## clean Si(001)-(2×1) surface with one As substituted just below the reaction site, reaction SiH2Cl2(g) → SiHCl2* + H* (dissociative adsorption) at the two atoms of one dimer (bare Si and bare Si), 2.36 nm² simulation cell
RPBE//r²SCAN+rVV10 results
remark: not checked against measurements
adsorption energy prior to reaction, negative for binding: 0.16 eV
reaction energy ΔE, separated reactants → product: -1.41 eV
reaction energy ΔE, separated reactants → product, at the most favorable site found: -1.40 eV

## one Ti adatom on free-standing monolayer 1H-MoS2 carrying a columnar O double substitution of S
RPBE on r²SCAN+rVV10 geometries results
remark: not checked against measurements; a trap on the path costs more to leave; assumes that the spin changes freely
activation energy for penetration of the sheet from the site where it lands: 2.43 eV

## inward diffusion of B at the Ru/Si-terminated CsCl-type RuSi(110) surface, 1.4 × 10¹⁴ B atoms/cm², migration from the most favorable site no deeper than 2.15 Å to the most favorable one 2.15–4.3 Å deep
BEEF-vdW + harmonic transition-state theory on rescaled rev-vdW-DF2 geometries and vibrations results
remark: not checked against measurements; a host atom moved far off its site
log10 of the rate coefficient in 1/s at 200 °C: -17.0
log10 of the rate coefficient in 1/s at 300 °C: -11.8
log10 of the rate coefficient in 1/s at 400 °C: -8.2

## amorphous SiO2 with Si-bound CH3 groups at an areal density of 4.1 nm⁻², reaction MoOCl4 → MoOCl4* (with its Mo=O added across a bond of the surface's Si, which opens), 1.45 nm² periodic slab model
HSE06-D3(BJ)//r²SCAN+rVV10 results
remark: r2SCAN+rVV10 missed its lab check on barriers; an unconfirmed saddle; may include the release of crowding strain; one patch of a glass that a learned potential made; the slab may have a lower form
transition-state energy relative to the adsorbed state: 1.45 eV
ΔE‡ relative to the separated reactants: 0.62 eV

## gas-phase ligand exchange WH2Cp2 + Al(CH3)2Cl → WHCp2Cl + AlH(CH3)2
ωB97X-D3(BJ) results
distance between the newly bonded W and Cl atoms in the first product: 2.45 Å
Mayer bond order of the first product's new tungsten–chlorine bond: 0.83
net atomic charge of W in the first product by Hirshfeld partitioning: 0.27 e
Al–H internuclear separation for the new bond in the second-listed product: 1.59 Å
Mayer bond order of the second product's new aluminum–hydrogen bond: 0.94
net charge on Al in the second product from Hirshfeld population analysis: 0.55 e

## B at the Σ3 (112)[1-10] symmetric tilt grain boundary in fcc Ir, interstitial, 5.52 solute atoms per nm²
LAK + Landauer transport results
remark: the same calculation in r2SCAN missed its lab check on pure metals' clean boundaries; may not be converged
segregation-induced change in GB specific resistance: -0.053 fΩ m²
area-normalized resistance: 0.550 fΩ m²
average reflection probability R: 51.9 %
G/A (Landauer): 0.9446 ×10¹⁵ S/m²

## gaseous Si(CH2tBu)F3
PBE0-D3(BJ) results
d(Si-C), centre to ligand: 1.838 Å
d(Si-F), centre to ligand: 1.581 Å
IAO charge on the central Si: 1.92 e
net Bader charge on the Si center: 3.20 e

## pristine CoSi2(111) terminated by a complete Si–Co–Si triple layer, C atom (bonded to H and 2 C, and to Si and Co of the surface; one of 6 alike) of intact adsorbed benzene, surface coverage 0.91 nm⁻²
RPBE ΔSCF on r²SCAN+rVV10 geometries results
remark: its lab check passed, but had no case like this
C 1s binding energy (referenced to the Fermi level, calibrated to one measured line): 284.83 eV

## the aqueous cleavage of the Si-O bond of Si(OH)2-O in the ring Si(OH)2O(SiH2O)3 (a cluster model of SiO2) by OH⁻, 3 further explicit waters, etchant at 1 mol/L, associative path
LC-ωPBE-D3(BJ)/SMD//B3LYP-D4 results
remark: this method missed its lab check; the change with temperature is unreliable
log10 of the reaction rate per bond in 1/s from the Eyring equation at 80 °C with 1 M etchant: 2.3

## low-density amorphous structure of InGaZnO4 at 4.75 grams per cubic centimetre, H atom (of a hydroxyl; nearest O at 0.975 and 2.16 Å; its O has Ga at 1.93 Å (which has 4 O), Zn at 2.18 Å (4 O)) at interstitial H (charge +1; as a hydroxyl; nearest metals Ga at 2.4 Å, Zn at 2.5 Å, Zn at 2.7 Å, Zn at 2.7 Å and Zn at 3.2 Å)
HSE06 on r²SCAN geometries results
remark: such values missed their lab check, which had only other elements; a learned potential made the glass
²H quadrupole coupling C_Q (eQV_zz/h): 0.271 MHz
quadrupolar asymmetry parameter η_Q: 0.05

## the gas-phase dissociative electron attachment e⁻ + SnF4(NHMe2) → SnF3(NHMe2)⁻ (as loosely held pieces) + F
PBE0-D3(BJ)//ωB97X-D3(BJ) results
remark: not checked against measurements
E_th (thermochemical, 0 K): 1.36 eV

## corundum (Al2O3), P_Al, defect charge +2, conc. 1E20 cm-3, w/o free-carrier scattering, directional avg.
r²SCAN + T-matrix and Boltzmann transport results
remark: this method missed its lab check on dopants that give free carriers; the defect's scattering is probably a little low
lattice thermal conductivity κ_L at 300 K including only the force-constant perturbation of the defect: 35.3 W/m·K